Ge1 Hf1 Ir1 in P63mc, hexagonal, Hf_Ge⁰, 36 atoms per supercell, pure elements as reference
functional: DFT-PBEsol
E_form: 0.9 eV

Ag1 Y4 Zn1 in P4/mmm, tetragonal, Y_Zn⁰, 24 atoms per supercell, pure elements as reference
functional: DFT-HSE06
remark: doubtful: it includes the strain energy of another functional's geometry
E_form: 2.2 eV

LaThPt4Si4 in C2/m, neutral O interstitial, 30-atom cell, from the pure elements
functional: BEEF-vdW
remark: doubtful: it includes the strain energy of another functional's geometry
E_form: -2.3 eV

Ca2 Pt3 Si4 Ti1 in P-4m2, tetragonal, V_Si⁰ (site 1 of 3), 40 atoms per supercell, pure elements as reference
functional: DFT-PBEsol
E_form: 1.5 eV

PbCd2Se3 in C2/c, neutral Cd vacancy (site 1 of 2), 36-atom cell, from the pure elements
functional: DFT-PBEsol
E_form: 1.6 eV

Al4Nb3C6 in R-3m, neutral Al-on-Nb antisite (site 1 of 2), 52-atom cell, from the pure elements
functional: DFT-r2SCAN
E_form: 2.2 eV

C1 La1 Si2 V2 in P4/mmm, tetragonal, Vac_C⁰, 24 atoms per supercell, pure elements as reference
functional: DFT-HSE06
remark: doubtful: it includes the strain energy of another functional's geometry
E_form: 1.1 eV

Ru1 V3 in Fm-3m, cubic, Vac_V⁰ (next to 4 Ru and 4 V), 32-atom supercell, Ru-rich conditions
functional: DFT-PBEsol
E_form: 3.2 eV

Ba3TaSn2O9 in P4/mmm, neutral Ba interstitial, 30-atom cell, from the pure elements
functional: DFT-PBEsol
E_form: 9.4 eV

Al2 Cu1 Ni2 in R3m, rhombohedral, V_Cu⁰, 35 atoms per supercell, pure elements as reference
functional: r2SCAN+rVV10
E_form: 1.4 eV

Ag1 Sb3 Sn2 in Cc, monoclinic, V_Sb⁰ (site 3 of 3), 36 atoms per supercell, pure elements as reference
functional: optB88-vdW
remark: doubtful: it includes the strain energy of another functional's geometry
E_form: 0.0 eV

Cu2 Ir1 Ni1 Sc4 in R-3m, rhombohedral, V_Ir⁰, 32 atoms per supercell, pure elements as reference
functional: PET-OMAD-S (machine-learned potential)
E_form: 2.7 eV

TlGeSbBr6 in P312, neutral Cu interstitial, 27-atom cell, from the pure elements
functional: r2SCAN+D3(BJ)
E_form: 2.4 eV

Al3 La1 Si1 in I4mm, tetragonal, V_Al⁰ (4-fold site), 25 atoms per supercell, pure elements as reference
functional: MACE-MPA-0 (machine-learned potential)
E_form: 0.4 eV

Ga6 N1 P5 in P3m1, trigonal, V_Ga⁰ (site 6 of 6), 48 atoms per supercell, pure elements as reference
functional: DFT-r2SCAN
remark: doubtful
E_form: 4.4 eV

CdHg3Te4 in R3m, neutral Te vacancy (site 3 of 4), 32-atom cell, from the pure elements
functional: DFT-r2SCAN
remark: doubtful
E_form: 1.8 eV

Hf2 S5 Ta1 Te1 in P3m1, trigonal, V_S⁰ (site 4 of 5), 36 atoms per supercell, pure elements as reference
functional: vdW-DF3-opt1
remark: doubtful: it includes the strain energy of another functional's geometry
E_form: 4.3 eV

Ti2PdSi2 in C2/m, neutral Si-on-Pd antisite, 30-atom cell, from the pure elements
functional: AM05
remark: doubtful: it includes the strain energy of another functional's geometry
E_form: 1.0 eV

Co8 Fe2 Mn1 Ni1 in Cmm2, orthorhombic, V_Co⁰ (next to 11 Co and 1 Ni), 36 atoms per supercell, pure elements as reference
functional: DFT-r2SCAN
remark: doubtful: the cells may differ in a second way, such as a distortion that only some of them made, so their differences needn't come from the stated change
E_form: 1.7 eV

As3 Ga1 In5 P3 in Cm, monoclinic, V_In⁰ (site 5 of 5), 36 atoms per supercell, pure elements as reference
functional: DFT-PBEsol
remark: doubtful
E_form: 3.5 eV

Hf4MoC3N2 in R-3m, neutral C vacancy (next to 3 Hf and 3 Mo), 30-atom cell, from the pure elements
functional: DFT-r2SCAN
E_form: 0.7 eV

Cu3 K2 O12 Se4 in P-1, triclinic, V_O⁰ (site 3 of 6), 42 atoms per supercell, pure elements as reference
functional: DFT-r2SCAN
E_form: 2.1 eV

Mo1 Se8 Ta1 W2 in P-6m2, hexagonal, V_Se⁰ (site 2 of 4), 36 atoms per supercell, pure elements as reference
functional: PET-MAD-S 1.6 (machine-learned potential)
remark: doubtful: it includes the strain energy of another functional's geometry
E_form: 3.5 eV

spinel CdIn2O4 in Fd-3m, cubic, Na_i⁰, 28 atoms per supercell, pure elements as reference
functional: DFT (LDA)
remark: doubtful: it includes the strain energy of another functional's geometry
E_form: -0.3 eV